Computed values

We ran r2SCAN on an In atom (bonded to 6 O; 3.99 Å from the defect) at an O vacancy holding one H (charge +1; as H on metal; the missing O was bonded to 1 In, 1 Ga and 2 Zn; nearest metals Zn at 1.6 Å, In at 2.2 Å, Zn at 2.6 Å, Ga at 3.1 Å and In at 3.4 Å) in amorphous InGaZnO4 (cooled at 270 K/ps) (remark: not checked against measurements; a learned potential made the glass; includes a lasting rearrangement of the glass; without the cell's charged background, about 0.2 eV higher per unit of positive charge; with the core hole its sign may differ) and found that its initial-state In 1s binding-energy shift (relative to its element's mean in the defect-free film) is 0.00 eV and its initial-state In 1s binding-energy shift (relative to the same atom without the defect) is -0.06 eV.
When the reaction [CH3S]* + Hf(NMe2)4 → NMe2* + [CH3S]Hf(NMe2)3 (Hf(NMe2)4 = tetrakis(dimethylamido)hafnium) at a full inhibitor layer of methanethiol (bound by MeSH + OH* → CH3S* + H2O; 3.3 per nm²), less one molecule per cell, on amorphous HfO$_{2}$ surface bearing 6.7 OH groups per nm² (1.19 nm² of surface per supercell) is calculated with rev-vdW-DF2//r2SCAN+rVV10 (remark: not checked against measurements; in the adsorbed product the ligand only bridges to the surface; one patch of a glass that a learned potential made), the reaction energy (from the separated reactants to the adsorbed products) is -0.82 eV.
When one H2 molecule in amorphous SiO2 (at one cell's bottleneck, in a ring of 9 Si and 9 O atoms, centred 2.25 Å from the nearest atom of the undisturbed glass, closest contact H to O 2.18 Å) is calculated with r2SCAN on r2SCAN+rVV10 geometries (remark: not checked against measurements; a learned potential made the glass), the barrier to permeation (highest point of the easiest path through the glass, relative to the free gas) is 0.40 eV and the barrier to diffusion (highest point of the easiest path through the glass, relative to the lowest site) is 0.44 eV.
We ran DD-PBE0 on HSE06 geometries on the Sn–N complex (Sn$_{Si}$–N$_{Si}$) in diamond cubic Si [Fd-3m] (charge 0, spin 1/2, about C3v symmetry, nucleus: Sn with 3 Si at 2.54 Å and 1 N at 2.84 Å, part of the defect and with the most spin) (remark: the isotropic part lacks core polarization) and found that its isotropic ¹¹⁹Sn hyperfine coupling a is -1891 MHz and its axial ¹¹⁹Sn hyperfine coupling b (A∥ = a + 2b) is -274 MHz.
When an isolated neutral Ar–Ru atom pair (lowest-lying electronic state obtained) is calculated with scalar-relativistic r2SCAN, the energy of the next electron configuration found above the lowest (3 Å apart) is 0.06 eV and the energy of the next electron configuration found above the lowest (3.25 Å apart) is 0.04 eV.
We ran rev-vdW-DF2 on BH$_{2}$OC(CF$_{3}$)(CHC(CF$_{3}$)(O)) on Ru(0001) and found that its shortest bond from adsorbate B to surface Ru is 2.12 Å, its shortest bond from adsorbate H to surface Ru is 1.74 Å, its shortest bond from adsorbate O to surface Ru is 2.02 Å, its shortest bond from adsorbate C to surface Ru is 2.19 Å, its longest B-H bond length within the adsorbate is 1.37 Å and its B-O bond length within the adsorbate is 1.42 Å.
When the gas-phase dissociation SiH2(OiPr) → SiH(OiPr) + H is calculated with CCSD(T)//ωB97X-D3(BJ) (remark: not checked against measurements), the bond dissociation energy at 0 K is 2.27 eV.
When an isolated 1.12 nm thick (110) slab of Mo [Im-3m] (5 monolayers) is calculated with r2SCAN (remark: this method missed its lab check on elements' work functions), the work function is 4.51 eV.
When Cr single atom + V_S(top) in free-standing 1T-HfS$_{2}$ monolayer is calculated with HSE06+rVV10 on r2SCAN+rVV10 geometries (remark: not checked against measurements; assumes that the spin changes freely), the barrier to pass through the sheet from where it lands (from above) is 2.28 eV and the barrier to pass through the sheet from where it lands (from below) is 2.29 eV.
We ran r2SCAN on a native Al interstitial in Ni$_{5}$Al$_{3}$ [Cmmm] (with lattice parameters ordered a < b) (remark: this method missed its lab check on diffusion in compounds; its lowest form is Al on Ni's site plus Ni interstitial; a lower path may exist) and found that its migration barrier counted from the lowest metastable state on its path (along b) is 0.41 eV, its saddle-point energy relative to the unreconstructed defect (along b) is 1.03 eV, its migration barrier (along c) is 1.51 eV, its activation energy of diffusion, formation plus migration (along c, stoichiometric crystal at 300 °C) is 5.59 eV, its migration barrier counted from the lowest metastable state on its path (along c) is 0.41 eV and its saddle-point energy relative to the unreconstructed defect (along c) is 1.03 eV.
We ran LDA on a perovskite cell of 4 SrTiO$_{3}$ units with 1 of its titanium atoms replaced by hafnium (P4 phase, (001) film, biaxial strain of -2%, a ≤ b in pseudocubic notation) (remark: the same calculation in r2SCAN+rVV10 missed its lab check; for one orientation of the dopants; the cell is polar, so this may be a frozen ferroelectric's response; r2SCAN+rVV10 missed a lab check of how strain shifts anatase's soft mode; omits the quantum motion that keeps real SrTiO3 non-polar) and found that its soft-mode frequency along a is 127 cm-1, its soft-mode frequency along b is 127 cm-1, its soft-mode frequency along c is 183 cm-1, its soft-mode share of the ionic permittivity along a is 0.34, its soft-mode share of the ionic permittivity along b is 0.34 and its soft-mode share of the ionic permittivity along c is 0.27.
We ran ωB97M-V/SMD//B3LYP-D4 on the third transition state in the aqueous cleavage of the Ge-Ge bond of GeH2(OH)-GeH3 (a cluster model of germanium) by HF (3 further explicit waters, etchant at 1 mol/L, associative path; at this point: 2 H transfers) and found that its intrinsic atomic orbital charge on the central Ge is 1.27 e and its intrinsic atomic orbital charge on the leaving Ge is -0.36 e.
We ran HSE06 on F on O's site next to a vacancy of Al in alpha-Al2O3 [R-3c] (charge 0, spin 1, about C1 symmetry, nucleus: Al with 6 O at 1.82 to 1.99 Å, 1.93 Å from the atom with the most spin) (remark: the isotropic part lacks core polarization) and found that its principal ²⁷Al hyperfine value (smallest in size) is -10.7 MHz, its principal ²⁷Al hyperfine value (middle in size) is -12.7 MHz and its principal ²⁷Al hyperfine value (largest in size) is -12.8 MHz.
We ran r2SCAN+rVV10 on SiMe3Cl adsorbed on β-Si3N4(0001) with 6.0 NH2 and 6.0 NH per nm² (coverage 0.67 per nm², intact) and found that its net Bader charge on the adsorbate is 0.00 e and its vacuum level shift on adsorption is -0.11 eV.